RPBE on rescaled r²SCAN geometries run on NbP (I4_1md), free-standing [100] nanowire (d = 0.78 nm), 10 atoms per unit cell, composition Nb5P5 finished: DOS at E_F = 0.483 states/(eV atom)
HSE06 ΔSCF on r²SCAN+rVV10 geometries run on am-SiO2 with a surface OH concentration of 4.1 per nm², C atom (in a molecule with no bond to the surface; bonded to H, N and 2 C; one of 2 alike) of intact adsorbed SiH3(NiPr2), 0.69 nm⁻² coverage (remark: its lab check passed, but had no case like this; one small patch, and a learned potential made the glass; the surface is metastable, as it has a lower form; at best metastable, as a reacted form is lower) finished: C 1s XPS peak position on a binding-energy scale zeroed at the adsorbate-free surface's vacuum level and calibrated with one measured line = 291.54 eV
DFT-LDA run on monoclinic (P21/c) HfO2 with Y on 6.25% of the cation sites, Ti on 3.12% of the cation sites and compensating vacancies on 1.56% of the O sites, stress-free, one quasi-random Hf29Y2TiO63 cell finished: mean static dielectric constant at fixed strain = 17.5, lowest principal clamped static permittivity ε^S = 14.9, intermediate principal clamped static permittivity ε^S = 17.9, maximum principal static dielectric constant, strain-clamped = 19.7
HSE06 ΔSCF on r²SCAN+rVV10 geometries run on clean GaAs(110) slab, surface Ga atom (bonded to 3 As, and to O of the adsorbate; 0.4 Å below the adsorbate-free surface's top heavy atom) beside intact adsorbed acetylacetone (enol), 0.74 nm⁻² coverage (remark: its lab check passed, but had no case like this; its calibration, in a metal, may not carry over) finished: Ga 2p3/2 XPS peak position on a binding-energy scale zeroed at the adsorbate-free surface's vacuum level and calibrated with one measured line = 1122.04 eV
harmonic transition-state theory on optB88-vdW//rev-vdW-DF2 run on the reaction CH3CCH3* → CH3CCH2* + H* on Si-terminated NiSi2(111) (remark: the same calculation in rev-vdW-DF2 missed its lab check on barriers) finished: log₁₀ of the forward rate constant k_f (s⁻¹) at 200 °C = 10.4, log₁₀ of the forward rate constant k_f (s⁻¹) at 300 °C = 11.0, log₁₀ of the forward rate constant k_f (s⁻¹) at 400 °C = 11.4, base-10 logarithm of the per-site reverse rate constant in s⁻¹ at 300 °C and unit coverages = 6.6
B2GP-PLYP-D3(BJ)//ωB97X-D3(BJ) run on gaseous WCp2H2, name: bis(cyclopentadienyl)dihydridotungsten (remark: not checked against measurements; the ion is at best metastable) finished: electron affinity E(optimized neutral) − E(optimized anion) = -0.82 eV, VDE of the anion = 0.63 eV
r2SCAN meta-GGA run on regular O atom near the interface of amorphous SiO2 on β-Ga2O3(-201), 3.1 Å into the amorphous SiO2 from interface 2, total charge +1, reaction: O-H → H on another O, sought towards the channel's middle (remark: one path at one site in one model; not checked against measurements) finished: E_TS − E_IS = 0.31 eV, reverse barrier = 0.99 eV, energy change of the reaction (products minus reactants) = -0.68 eV
ωB97M-V//ωB97X-D3(BJ) run on gas-phase oxidative addition Ir(C2H4)Cp + Si2H6 → Ir(C2H4)(SiH3)2Cp (remark: this method missed its lab check on transition metals' reaction enthalpies) finished: 298 K reaction enthalpy = -296.2 kJ mol⁻¹, Gibbs free energy of reaction at 100 °C and 1 bar = -228.6 kJ mol⁻¹, Gibbs free energy of reaction at 200 °C and 1 bar = -210.3 kJ mol⁻¹, Gibbs free energy of reaction at 300 °C and 1 bar = -192.1 kJ mol⁻¹, Gibbs free energy of reaction at 400 °C and 1 bar = -174.0 kJ mol⁻¹
PBEsol + Landauer transport run on N interstitial at the (011) twin boundary of MnP-type NiSi, number of solute atoms per unit GB area = 1.51 nm⁻² (remark: the same calculation in r2SCAN missed its lab check on pure metals' clean boundaries; may not be converged) finished: change in specific resistance relative to the clean grain boundary = 0.020 fΩ m², area-specific resistance = 1.81 fΩ m², mean reflection coefficient for electrons = 50.7 %, Landauer conductance divided by cross-sectional area = 0.2810 ×10¹⁵ S/m²
rev-vdW-DF2 run on clean, 2×1-reconstructed (001) face of silicon, band of the Si-Si stretch of SiH3 bonded to Si (one mode per cell) at the reacting site after the step Si2H6(g) → Si2H5* + H* (at neighbouring atoms of two dimers in one row (bare Si and bare Ge)), A_cell = 2.4 nm² (remark: not checked against measurements; the product may have lower forms) finished: absolute IR intensity A per cell (E-field perpendicular to the surface) = 0.9 km/mol
B3LYP-D4/C-PCM with 12 explicit outer waters run on water-solvated [Zn(C5H7O2)(OH)(H2O)3] complex, octahedral, singlet, ligand bound by 2 carbonyl O; ligand, in any protonation state: acetylacetonate finished: mean bond length from Zn to the ligand's carbonyl O = 2.078 Å, average Zn–O distance to the hydroxo ligands = 2.021 angstrom, average Zn–O_w bond distance = 2.220 angstrom, total number of HBs donated to the outer solvating waters = 6, no. of H-bonds accepted from outer H₂O = 6
r2SCAN meta-GGA run on B-doped wurtzite AlN with B on 16.7% of cation sites, fully relaxed, single Al40B8N48 SQS (remark: the same calculation in r2SCAN+rVV10 missed its lab check) finished: high-frequency dielectric constant perpendicular to the c axis = 4.32, ε_∞ parallel to c = 4.50
r²SCAN on HSE06 geometries run on ZnGaInO4 (P2/m), (Va_{Ga}–Sn_{Ga}) defect complex, Ga and Zn ordered in rows, charge -1, spin 1/2, about C1 symmetry, nucleus: Sn with 5 O at 1.94 to 2.06 Å, part of the defect, 4.01 Å from the atom with the most spin (remark: this charge is never the stable one) finished: Voronoi atomic spin population ρ = 0.000 electrons
PW6B95-D3(BJ)//ωB97X-D3(BJ) run on gas-phase proton-transfer reaction WOCl4 + CH3OH → WO(CH3O)Cl3 + HCl (remark: the same calculation in ωB97M-V missed its lab check on activation energies) finished: activation enthalpy ΔH‡ at 298 K for the singlet pathway from isolated reactants = -1.5 kJ mol⁻¹
HSE06 hybrid DFT run on HfZrO4 (Pc), vacancy of Hf next to a vacancy of O, polar orthorhombic phase, Hf and Zr in alternate (001) planes, charge -1, spin 1/2, on the O site with 2 Hf and 1 Zr at a mean 2.11 Å, about C1 symmetry (remark: this charge is never the stable one) finished: N↑ − N↓ summed over all Hf atoms = -0.01 electrons, N↑ − N↓ summed over all O atoms = 1.03 electrons, N↑ − N↓ summed over all Zr atoms = -0.03 electrons
DD-r²SCAN run on anatase TiO2 (I41/amd), Fe on Ti's site, in its lowest form at each charge (remark: the supercell may bias an open shell's anisotropy; not checked against measurements) finished: formation energy shift per percent of tensile biaxial (001) strain, q = -2, at E_F = E_V = -183 meV/%, first derivative of the defect formation energy with respect to tensile strain, [100] uniaxial stress, q = -2, Fermi level pinned at the top of the valence band = -73 meV/%
transition-state theory on r²SCAN+rVV10 run on clean molybdenum (110) surface, reaction Mo(CO)6 → Mo(CO)5* + CO* at a full inhibitor layer of 1-octanethiol (bound by OctSH → C8H17S* + ½ H2; 5.9 per nm²), surface cell area 1.54 nm², p = 10 Pa (remark: not checked against measurements; from a constrained structure, not a true saddle; the final products' energy is unknown; the inhibitors move aside, over an unknown barrier; the top may be a constrained point on the way into the layer; with estimated vibrations) finished: log10(r_net / s⁻¹) per site at 150 °C, competing reactions neglected = -72.6, log10(r_net / s⁻¹) per site at 250 °C, competing reactions neglected = -58.8, log10(r_net / s⁻¹) per site at 350 °C, competing reactions neglected = -49.4
optB88-vdW//rev-vdW-DF2 run on Rh(CH2CHCCH2)Cp adsorbed on Rh(211) (remark: the same calculation in rev-vdW-DF2 missed its lab check) finished: formation energy w.r.t. Rh(s) + CH4(g) + H2(g) = 7.00 eV
rev-vdW-DF2 run on the reaction IrF2* → IrF* + F* on Al/Ir-terminated IrAl(110) (remark: this method missed its lab check; the surface itself rearranges) finished: reaction barrier measured from the adsorbed reactant = 0.52 eV
r²SCAN+rVV10 run on antiparallel bilayer of MoSe2 in AbA AcA stacking, stacking sequence read from the bottom up, capital letters denote anions (remark: not checked against measurements) finished: total energy referenced to the AbA BaB-stacked structure = 73.02 meV per unit cell, distance from the top atomic plane of the lower layer to the bottom atomic plane of the upper layer = 3.848 angstrom
r²SCAN+rVV10 run on organosilicate glass (SiCOH) with 25% of its bridges as Si-CH2-Si (Si32C16O48H32 model), one NO molecule, guest stationary in the most stable position of one cell, its centre 2.59 Å from the nearest atom of the empty glass, nearest guest–host pair O–H at 2.57 Å (remark: the glass is a bond-switching model; the search can miss sites where the gas takes an electron or reacts; a lower site may be missing) finished: highest harmonic frequency of the guest (host atoms fixed) = 1980 cm⁻¹, harmonic vibrational frequency of the guest's 2nd highest mode with the glass atoms frozen = 100 cm⁻¹, 3rd highest harmonic frequency from the guest-only partial Hessian = 100 cm⁻¹, 4th highest harmonic normal-mode frequency of the gas species with the glass network fixed = 90 cm⁻¹, 5th highest harmonic normal-mode frequency of the gas species with the glass network fixed = 50 cm⁻¹, 6th highest harmonic normal-mode frequency of the gas species with the glass network fixed = 40 cm⁻¹
TASK on r²SCAN geometries run on In-site-doped InGaZnO4 (R3m, Zr/(Zr + In) = 6.25 at.%, N_Zr = 7.7×10²⁰ cm⁻³), periodically doped crystal, Ga and Zn segregated by layer, neutral dopants, cell held at the pristine r2SCAN size and shape, no spin-orbit interaction (remark: the same calculation in HSE06 missed its lab check) finished: calculated doping-induced band gap change between the host-like band edges = 0.012 eV
r²SCAN+rVV10//rev-vdW-DF2 run on reaction cyclo[CH(Si)CHCHCHCH]* → (Cp)* + Si* on Ni-terminated δ-Ni2Si(100) (axes b < a < c) (remark: not checked against measurements; the surface itself rearranges) finished: ΔE of reaction with adsorbates at infinite separation = 0.57 eV
r²SCAN+rVV10 run on BH3 on unpassivated TiN(100), 0.86 intact molecules per nm² (remark: this method missed its lab check) finished: adsorption energy using one-half the total energy of free B2H6 as the zero = -1.45 eV
HSE06-D3(BJ)//r²SCAN+rVV10 run on InF3(01-12) facet, reaction InBr2* + F* → In vacancy + InFBr2(g) at a top In atom (originally bonded to 6 F), A = 1.17 nm² per surface cell (remark: not checked against measurements; a state may be metastable) finished: desorption energy of the volatile etch product = 3.83 eV
r²SCAN+rVV10 run on short-circuited VN(110)/wurtzite AlN(0001)/VN(110) capacitor, thickness 8 cation planes, B1-VN strained in plane to the ferroelectric, atomically sharp interfaces, monodomain (remark: not checked against measurements) finished: mean cation–anion relative polar displacement along the plane normal in the bulk = 0.59 angstrom
rev-vdW-DF2 run on Mo(NH)Cl5 adsorbed on Mo/N-terminated β-Mo2N(001) (remark: some starts fell apart, so it may be short-lived) finished: net Bader charge of the adsorbate = -1.54 e, adsorbate-induced work function change, one adsorbate per 1.08 nm² = 1.67 eV, highest harmonic wavenumber of the adsorbate = 3333 cm⁻¹
optB88-vdW//rev-vdW-DF2 run on Rh2Si(011) slab (Pnma), outer planes as cut: Rh2/Rh2/Si2/Si2 at depths of 0.0/0.9/1.1/2.1 Å, axes: 5.5 × 3.9 × 7.4 Å (remark: not checked against measurements) finished: surface formation energy = 2.34 J/m2
B2GP-PLYP-D3(BJ)//ωB97X-D3(BJ) run on gas-phase dissociation MoCp(CO)2 → Mo(CO)2 + Cp (remark: not checked against measurements; a ground state's spin is unsure) finished: 0 K bond dissociation energy = 4.62 eV
r2SCAN meta-GGA run on monoclinic ZrO2 (P2_1/c), Hg_{Zr}, total magnetic moment 1 μB for q = +1 and 0 μB for q = 0, metastable configuration at q = +1 (remark: from an extrapolated curve; such values missed their lab check) finished: E_rel (q = +1, from the q = 0 geometry) = 0.71 eV, Huang–Rhys factor in charge state +1, starting from the geometry of charge state 0 = 20
HSE06 hybrid DFT run on V_O near the Al2O3/4H-SiC(0001) interface, 5.4 Å inside the a-Al2O3 layer, measured from interface 1 with the Si-face (0001) of 4H-SiC, site bonded to 3 Al atoms (remark: one site in one model) finished: total spin magnetization in charge state +2 = 0.00 μB, shortest Al-Al distance across the vacancy in charge state +2 = 3.29 angstrom
ωB97M-V/C-PCM//B3LYP-D4 run on the aqueous cleavage of the Si-N bond of SiF3-NHSiH3 (a cluster model of silicon nitride) by water (helped by H2PO4⁻), 3 further explicit waters, etchant at 1 mol/L, associative path (remark: this method missed its lab check) finished: Gibbs energy change ΔG for forming the prereaction complex from the separated reactants at 25 °C = 15.6 kJ mol⁻¹, G_rel of the 1st TS (Si–O formation with 3-fold H transfer, 25 °C, separated reactants as reference) = 26.4 kJ mol⁻¹, Gibbs free energy of the first intermediate (adduct) relative to the separated reactants at 25 °C = -17.9 kJ mol⁻¹, ΔG(separated reactants → TS2) at 25 °C (H transfer) = 15.2 kJ mol⁻¹, ΔG of the second intermediate vs. separated reactants (adduct, 25 °C) = -16.8 kJ mol⁻¹, Gibbs free energy of TS3 (Si-O bond formation) relative to the separated reactants at 25 °C = 3.0 kJ mol⁻¹